First-principles data

AM05 gives AuBa2IO2 [R-3m] (remark: doubtful: it includes the strain energy of another functional's geometry) an E_form of -1.9 eV atom⁻¹.

DFT-r2SCAN gives Al4NiPtRu2 [P4mm] an E_form of -0.8 eV atom⁻¹.

DFT-HSE06 predicts that BaHfS4Sr [Cmmm] (+1% biaxial strain in the (001) plane, other dimensions held) (remark: doubtful) has a hole conductivity effective mass (directional harmonic mean) of 0.838 m_0.

DFT-r2SCAN gives C3H9ClSi [P21/m] (remark: doubtful) a hole conductivity effective mass (directional harmonic mean) of 2.118 m_0.